Calculated properties

Bi$_2$Te$_2$S (C2/m) by r2SCAN+D3(BJ) -> G$_H$ 18.95 GPa, modulus of elasticity (Hill average) 47.13 GPa, Poisson's ratio (Voigt–Reuss–Hill average) 0.244
Fe5Al3B2 (P4/mbm), neutral Fe vacancy (4-fold site), 40-atom cell by r²SCAN (remark: doubtful) -> density of states N(E) averaged over approximately E$_F$ ± 0.4 eV 0.545 states/eV per atom, spin polarization near E$_F$ -41.50 %, net spin magnetisation per cell 24.68 μ_B, largest atomic spin magnetic moment 1.808 μ_B
MgCoGa2 (P21/c), (010) surface, 7.1 Å film by TM (remark: doubtful: it includes the strain energy of another functional's geometry) -> E$_{surf}$ 1.87 J/m2
Ba$_3$HfFe$_2$O$_9$ (P$\bar{3}$m1) by SOGGA11-X (remark: doubtful) -> calculated largest eigenvalue gap in the neighborhood of the Fermi level 0.933 eV, calculated ε(lowest unoccupied) − ε(highest occupied) 0.933 eV
In$_2$GaP$_3$ (Pmm2), $\mathrm{V_{Ga}}^{0}$, 24-atom supercell by PBEsol -> mean outward displacement of first-shell atoms from the defect site -0.187 Å, largest displacement of a host atom 0.374 Å
PbBi3Fe3TiO12 (P1), neutral O vacancy (site 12 of 12), 40-atom cell by r²SCAN (remark: not the ground state; doubtful: the result may have an error that comes from the set-up or the analysis) -> mean outward displacement of first-shell atoms from the defect site 0.158 Å
ZrTeS4 (C2/m), sheet, 3 layers by LDA -> conduction band minimum below the vacuum level 5.07 eV
Au$_3$SnBiSb (Cmcm) by r2SCAN+SOC -> density of states N(E) averaged over approximately E$_F$ ± 0.4 eV 0.409 states/eV per atom
Cu$_3$BiSe$_4$ (Pmn2$_1$), (110) surface, 10.4-Å-thick slab by PBEsol -> work function 4.89 eV
RbIrPoO$_6$ (P312), (11$\bar{2}$0) surface, 5.5-Å-thick slab by r²SCAN -> largest atomic spin magnetic moment 0.301 μ_B
InGaNAs (Cm), (010) surface, 9.2 Å film by HSE12s -> calculated bandgap energy 0.31 eV
Hf$_3$Ti$_5$Si$_8$ (Pm), $\mathrm{Sb_{Si}}$ (site 4 of 8), 1 in every 16 substituted by PBEsol -> density of states N(E) averaged over approximately E$_F$ ± 0.4 eV 0.397 states/eV per atom
TiCo$_4$Au (F$\bar{4}$3m) by PBEsol (remark: doubtful) -> density of states N(E) averaged over approximately E$_F$ ± 0.4 eV 1.285 states/eV per atom, spin polarization near E$_F$ -59.62 %, largest atomic spin magnetic moment 1.277 μ_B
Sc2GeTe (R3m), (11-20) surface, 4.0 Å film by HSE06 (remark: doubtful: it includes the strain energy of another functional's geometry) -> E$_{surf}$ 0.99 J/m2
VWCr$_2$ (Fm$\bar{3}$m) by r²SCAN -> volume 12.9 Å³/atom
PdPt$_3$Ge$_2$ (Pmc2$_1$) by MACE-MPA-0 (machine-learned potential) (remark: doubtful: it relaxed to a cell whose proportions differ from the given one's by over 8%) -> minimum optical phonon frequency ω$_{min}$ at the Γ point (imaginary modes negative) 40.45 cm^-1
KMoPO$_5$Cl (P4/nmm), (100) surface, 9.7-Å-thick slab by r²SCAN -> E$_{vac}$ − E$_{VBM}$ 5.69 eV
In$_4$GeS$_3$ (Pmmn), (100) surface, 8.3-Å-thick slab by r²SCAN -> E$_{surf}$ 0.37 J/m2
Ti$_3$NiS$_6$ (R$\bar{3}$), $\mathrm{Pt_{Ti}}$ (site 2 of 2), x_Pt = 8.33% by r²SCAN -> cell length a 5.900 Å, c-axis length 16.94 Å, average distance from the impurity site to the 6 nearest atoms 2.439 Å, relative change in volume per atom 0.627 %
SrW$_4$O$_{12}$ (Im$\bar{3}$m), $\mathrm{W_{i}}^{0}$, 34-atom supercell by r2SCAN+SOC (remark: doubtful: the cell's symmetry or starting geometry may have kept it from a lower structure) -> density of states N(E) averaged over approximately E$_F$ ± 0.4 eV 0.323 states/eV per atom
Sr$_6$SeTe$_5$ (C2/m), (010) surface, 20.8-Å-thick slab by r²SCAN -> E$_{vac}$ − E$_{VBM}$ 4.41 eV
ScPbIO$_6$ (P312) by LAK -> calculated largest eigenvalue gap in the neighborhood of the Fermi level 2.680 eV, calculated ε(lowest unoccupied) − ε(highest occupied) 2.680 eV
Sr2SnO4 (Cmce), Rb substituting for Sr, 1 in 8 by LDA -> calculated ε(lowest unoccupied) − ε(highest occupied) 0.276 eV
BaLaO (P4/nmm), $\mathrm{C_{O}}$, 1 in every 8 substituted by r²SCAN -> substitution energy 5.80 eV